[Ti(C₃H₂O₄)(OH)₃(H₂O)]⁻ dissolved in water, distorted octahedral, singlet, ligand bound by 2 carboxyl O; ligand, in any protonation state: malonate
functional: ωB97M-V/SMD//B3LYP-D4 with no outer waters
net atomic charge of titanium from intrinsic atomic orbitals: 1.47 e
intrinsic atomic orbital charge on the malonate ligand: -1.40 e
q_IAO(H2O ligand): 0.13 e
IAO group charge averaged over the hydroxide ligands: -0.40 e
charge of the most positive hydrogen atom in the intrinsic atomic orbital basis: 0.429 e

MoP (space group P-6m2), slip by 1/3[2-1-10] on (01-10)
functional: r2SCAN
length of the slip vector, b: 3.236 Å

single Li atom on free-standing monolayer 1H-WS₂ with a V_WS3 vacancy complex (one W and three neighbouring S, cut from the upper face), adsorption from the upper side, relaxed
functional: r2SCAN+rVV10
remark: this method missed its lab check
vertical displacement from the sheet midplane, upward positive: 1.83 Å

B-O cleavage by aqueous OH⁻ etchant in a B(OH)F-OSi(OH)₃ cluster model of BSG (borosilicate glass), explicit solvation by 3 further H2O, 1 mol dm⁻³ etchant, associative mechanism as an alternative to the lowest route found
functional: DLPNO-CCSD(T)/CBS//B3LYP-D4 plus ωB97M-V/SMD solvation
remark: this method missed its lab check
ΔG‡ at 25 °C (maximum rise in G from the reactants or any prior minimum): 76.8 kJ mol⁻¹

H-covered Si(001)-2×1 with rebonded SB steps, reaction Si2H6(g) + H* → Si2H5* + H2(g) (exchange with a surface group; the molecule's Si atom gives one of its own H atoms to the leaving group, and takes the surface's) at a surface Si atom that is rebonded to a step, periodic surface cell, 4.73 nm²
functional: ωB97M-V//r2SCAN+rVV10 with a CCSD(T) cluster correction
remark: not checked against measurements
E_a from the adsorbed state: 2.37 eV
transition-state energy relative to the separated reactants: 1.86 eV
E_a,rev (from adsorbed products): 2.28 eV
overall energy barrier including desorption (largest rise from any state to a later one): 2.37 eV

[Cu(C₅H₈NO₂)(H₂O)] in water, distorted T-shaped, singlet, ligand bound by 1 amine N and 1 carboxyl O; ligand, in any protonation state: L-prolinate
functional: ωB97M-V/SMD//B3LYP-D4 with no outer waters
E_HOMO: -8.270 eV
E(LUMO) (may correspond to a diffuse state): 0.630 eV
implicit solvation energy: -148.8 kJ mol⁻¹
electric dipole moment (μ): 15.16 D

amorphous InGaZnO4 (cooled at 3 K/ps), O atom (bonded to 1 In and 2 Ga; to 2 In and 1 Ga without the defect; 3.96 Å from the defect) at an O vacancy (charge +2; the missing O was bonded to 2 In, 1 Ga and 1 Zn; nearest metals Zn at 2.0 Å, In at 2.4 Å, Ga at 2.6 Å, In at 2.8 Å and Zn at 3.2 Å)
functional: LAK on r2SCAN geometries
remark: such values missed their lab check; a learned potential made the glass
oxygen-17 quadrupolar coupling C_Q: 3.24 MHz

Ga₂O₃ in the amorphous state, Ga atom (with a share of the trapped electrons; neighbours O at 1.91, 1.93 and 1.95 Å; nearest metal Ga at 2.45 Å; 1.14 Å from the defect) at an O vacancy holding one H (charge -1; as H on metal; the missing O was bonded to 3 Ga; nearest metals Ga at 1.1 Å, Ga at 1.6 Å, Ga at 2.5 Å, Ga at 3.1 Å and Ga at 3.4 Å)
functional: LAK on r2SCAN geometries
remark: such values missed their lab check; a learned potential made the glass; metals trap two of the electrons, and in HSE06 such forms are almost never as stable as charge +1
C_Q(⁷¹Ga): -17.1 MHz
η_Q: 0.58

bare Mo(110), bis(ethylcyclopentadienyl)ruthenium adsorbed on a full inhibitor layer of butylphosphonic acid (bound by BuPO3H2 → PC4H10O3* + ½ H2; 5.9 per nm²), less one molecule per cell,, 1.54 nm² cell
functional: transition-state theory on r2SCAN+rVV10
remark: not checked against measurements; the reference layer relaxed to a lower form; with estimated vibrations
molecular desorption activation energy from the local Arrhenius slope at 250 °C: 0.55 eV
log10 of the attempt frequency for molecular desorption in s⁻¹ at 250 °C: 18.2
log10 of the rate constant for non-dissociative desorption in s⁻¹ at 150 °C: 11.7
log10 of the rate constant for non-dissociative desorption in s⁻¹ at 250 °C: 13.0

an adlayer of atomic Co on Co/Si-terminated CoSi2(110), 1.21 nm² cell
functional: optB88-vdW//rev-vdW-DF2
remark: not checked against measurements; the surface itself rearranges; lies above a mixture of thinner and denser layers in rev-vdW-DF2
average formation energy per adsorbate at a coverage of 9.9 nm⁻², relative to bulk Co: 0.04 eV
average formation energy per adsorbate at a coverage of 14.8 nm⁻², relative to bulk Co: 0.23 eV

amorphous SiO₂ surface with 4.1 OH nm⁻², etch step (*O)2SiF2 + H2O(g) → (*O)SiF2(OH) + *OH (H2O breaking the Si-O back bond), initial bond lengths at one Si site: Si–F 1.58 and 1.58 Å, Si–O 1.59 and 1.61 Å, cell area 1.45 nm²
functional: r2SCAN+rVV10
remark: not checked against measurements; one patch of a glass that a learned potential made; one site of one small amorphous model; the reference surface relaxed to a lower form; the surface is metastable, as it has a lower form
E_ads before reaction (negative = bound): -0.44 eV
reaction energy referenced to the separated reactants: -0.24 eV
reaction energy relative to the separated reactants, at the most favorable site found: -0.40 eV

first-order saddle point for formation of Al(CH₂)(CH₃)Cl and H₂ from Al(CH₃)₂Cl and atomic H via gas-phase abstraction, via the spin-doublet route
functional: ωB97X-D3(BJ)
magnitude of the imaginary wavenumber: 1470 1/cm
net Hirshfeld charge on the first reactant moiety: 0.02 e
net spin population on the first reactant fragment: 0.57

LiIrGa2 (space group Fm-3m), r2SCAN structure
functional: r2SCAN + spin-orbit coupling
⟨v_F⟩: 8.98 ×10⁵ m/s

O_i in a-In-Ga-Zn-O (In:Ga:Zn = 2:3:1), peroxide site, bond lengths at q = 0: O–In 2.10 and 2.13 Å on one end, O–Ga 1.91 Å and O–In 2.33 Å on the other, E_F = E_C, μ_O = ½E(O₂)
functional: r2SCAN
remark: a learned potential made the glass; not checked against measurements, and a related check on crystals missed; a single hole may be bound too weakly; one site in one model; a lower form of another sort isn't counted
formation energy in charge state -1: 0.18 eV

reaction Ti(N(CH3)2)2Cl2(g) + Al(CH3)3(g) + 3/2 H2(g) → TiAl(s) + 2 CH3NCH2(g) + 3 CH4(g) + 2 HCl(g)
functional: rev-vdW-DF2
remark: this method missed its lab check, putting depositions too far uphill
ΔE_elec of reaction: 3.34 eV
reaction free energy ΔG(T = 200 °C, p_i = 1 bar for each gas): 1.27 eV
reaction free energy ΔG(T = 300 °C, p_i = 1 bar for each gas): 0.86 eV
reaction free energy ΔG(T = 400 °C, p_i = 1 bar for each gas): 0.46 eV

beta-silicon nitride (space group P6₃/m, #176), substitutional Pt impurity at the Si site, net spin moment: 0 μB for charge 0, 1 μB for charge -1
functional: HISS
remark: a lower electronic state was found; such values missed their lab check
energy released on relaxing charge state 0 from the equilibrium geometry of charge state -1 to its own: 0.86 eV
HR factor, q = 0, starting at the q = -1 geometry: 27
energy of the effective phonon mode at charge 0, 1D configuration coordinate for the 0/-1 transition: 26 meV
energy released on relaxing charge state -1 from the equilibrium geometry of charge state 0 to its own: 0.87 eV
HR factor, q = -1, starting at the q = 0 geometry: 25
energy of the effective phonon mode at charge -1, 1D configuration coordinate for the 0/-1 transition: 28 meV

bixbyite In2O3 (space group Ia-3), Ar migration by the interstitial mechanism, path: the lowest for long-range travel, charge 0
functional: HSE06
remark: not checked against measurements
barrier height for migration: 2.70 eV
migration volume (positive if pressure raises the barrier): 1.5 Å³
strain derivative of the migration barrier for biaxial strain in the (001) plane (tensile positive), minimum over orientations: -130 meV/%
highest slope of migration energy vs. tensile biaxial strain in the (001) plane among hop orientations: 81 meV/%
minimum strain derivative of the migration barrier over orientations, uniaxial stress along [110] (tensile strain positive): -66 meV/%
(∂E_m/∂ε)_max over orientations, uniaxial stress along [110], tension positive: 120 meV/%

the reaction W(C6H6)2(g) + 5 SiH2I2(g) → WSi2(s) + 3 SiI2(g) + 6 C2H2(g) + 3 H2(g) + 4 HI(g)
functional: ωB97M(2) with measured sublimation enthalpies and rev-vdW-DF2's formation energy of the solid
remark: the same calculation in ωB97M-V missed its lab check
ΔH(298 K) of reaction: 16.82 eV

free-standing 2H-WSe₂ ML with Re at one W site and an H atom adsorbed beside it
functional: HSE06
remark: the same atoms are lower as another defect; such sites, shapes and spins missed their lab check
spin magnetic moment per supercell, charge state 0: 0.0 Bohr magnetons
d_NN(Re–Se), q = 0: 2.46 Å
net Bader charge of Re in the 0 charge state: 0.57 e
d_NN(H–Se), q = 0: 1.54 Å
perpendicular height of the H atom above the sheet's outermost atomic plane for q = 0: 1.17 Å
net Bader charge of H in the 0 charge state: -0.15 e

a-HfO₂ with a surface OH coverage of 6.7 per nm², reaction SiPh(OMe)3 → SiPh(OMe)2* + OMe* (SiPh(OMe)3 = trimethoxy(phenyl)silane), simulation cell cross-section 1.19 nm²
functional: r2SCAN+rVV10
remark: one patch of a glass that a learned potential made; other bonds change too
transition-state Bader charge of the reacting Hf atom: 2.72 e
transition-state Bader charge of the reacting Si atom: 3.24 e

CH₃C(CH₂)CH₂/TiN(100) with mixed N/Ti termination
functional: rev-vdW-DF2
remark: this method missed its lab check
formation energy w.r.t. CH₄(g) + H₂(g): 2.86 eV

vacant O site in amorphous In–Ga–Zn oxide (In:Ga:Zn = 3:1:1), structure 7, 168 atoms per cell
functional: HISS
remark: a learned potential made the glass; not checked against measurements; corrected for the glass's own relaxation
activation energy for long-range migration out of the deepest trap site, charge +2: 1.11 eV

titanium silicon carbide (Ti₃SiC₂) (space group P6₃/mmc, #194), substitutional W impurity at the Si site
functional: PBEsol on r2SCAN geometries
remark: not checked against measurements
solution energy of W relative to bulk W and bulk Si: 2.49 eV

phosphosilicate glass with one P to eight Si (modelled as Si32P4O74), one HCl molecule, at one cell's bottleneck, in a ring of 8 Si, 2 P and 10 O atoms, centred 2.03 Å from the nearest atom of the undisturbed glass, closest contact H to O 1.36 Å, at the transition state
functional: r2SCAN+rVV10
remark: the glass is a bond-switching model; for the intact gas, which may also react with the glass
net Bader charge on the molecule: -0.07 e
bond distance within the molecule: 1.407 Å
maximum host-atom displacement: 1.13 Å
deformation energy of the glass: 0.97 eV

Ru(0001)-(2×2) with 0.25 ML of O in hcp sites, surface Ru atom (bonded to O and 9 Ru, and to C and Co of the adsorbate; 1.1 Å below the adsorbate-free surface's top heavy atom; one of 2 alike) beside intact adsorbed CoCp(CO)2, at a coverage of 0.99/nm²
functional: r2SCAN on r2SCAN+rVV10 geometries
ground-state Bader charge of Ru: 0.27 e
Bader atomic charge q(Ru) in the core-hole final state, hole charge counted: -0.05 e

Te-doped monoclinic Hf₀.₅Zr₀.₅O₂ (P21/c) with 3.12% of cation sites substituted, fully relaxed, single Zr₁₆Hf₁₅TeO₆₄ SQS
functional: PBEsol
mean static dielectric constant at fixed strain: 20.2
smallest principal static relative permittivity, strain-clamped: 16.7
intermediate principal value of the clamped static dielectric tensor: 21.1
largest principal static ε_r at constant strain: 22.6

gas-phase dissociative ionization e⁻ + Ru(PhEt)(cod) → Ru(cod)⁺ + PhEt + 2 e⁻, PhEt: ethylbenzene, cod: 1,5-cyclooctadiene
functional: ωB97M-V//ωB97X-D3(BJ)
remark: not checked against measurements
thermochemical threshold E_th(0 K): 8.72 eV

alpha-Al2O3 (space group R-3c), Zn on Al's site, in its lowest form at each charge
functional: HSEsol
remark: not checked against measurements
lowest principal elastic dipole moment at charge -1 and E_F = E_v (positive sign: defect expands the lattice): 2.3 eV
P_2 (principal elastic dipole components ordered P_1 ≤ P_2 ≤ P_3, positive = expansive), q = -1, E_F = E_VBM: 12.6 eV
P_1 in the -1 charge state for E_F = E_v (elastic dipole principal values ordered P_1 ≥ P_2 ≥ P_3, positive for dilatation of the crystal): 12.6 eV

Al₂La (space group Fd3̄m, #227), N interstitial
functional: RPBE
remark: not checked against measurements
formation energy relative to the most stable N site in the extreme Al-rich limit, where a native defect has zero formation energy: 0.00 eV
formation energy relative to the most stable N site in the extreme La-rich limit, where a native defect has zero formation energy: 0.00 eV
defect formation energy relative to the lowest-energy N site, with chemical potentials halfway between their extremes: 0.00 eV

Ta3N5 (space group Cmcm), interstitial Cu
functional: G0W0 from r2SCAN + r2SCAN relaxation energies
remark: a lower state may be missing; less sure for a partly filled d or f shell; not converged with the cell's size; not checked against measurements
(3+/2+) charge transition level above the VBM: 0.14 eV
(2+/+) charge transition level above the VBM: 0.32 eV

the gas-phase ligand exchange SiHCl3 + BCl3 → SiCl4 + BHCl2
functional: transition-state theory with Eckart tunneling on ωB97M-V//ωB97X-D3(BJ)
remark: not checked against measurements
log10 rate constant (cm3 molecule-1 s-1, 100 °C, high-P limit): -31.3
log10 rate constant (cm3 molecule-1 s-1, 200 °C, high-P limit): -27.8
log10 rate constant (cm3 molecule-1 s-1, 300 °C, high-P limit): -25.5
log10 rate constant (cm3 molecule-1 s-1, 400 °C, high-P limit): -23.8

WCl(OH)⁻(g) → W(OH)(g) + Cl⁻(g)
functional: ωB97M-V//ωB97X-D3(BJ)
remark: not checked against measurements; a ground state's spin is unsure
E_diss at 0 K: 2.46 eV